DFT results

1. Pt₂MgSrSi₂ in P3̄m1, No. 164: LDA (remark: doubtful: it includes the strain energy of another functional's geometry) formation energy -0.9 eV per atom
2. Ag2ZnSiSTe3 in Cm: PET-MAD-S 1.6 (machine-learned potential) formation energy -0.3 eV per atom
3. Zn₂HgCdS₄ in I4̄2m, No. 121: MACE-MPA-0 (machine-learned potential) formation energy -0.6 eV per atom
4. Ni₂La₃S₆ in I4/mmm, No. 139: PBEsol formation energy -1.5 eV per atom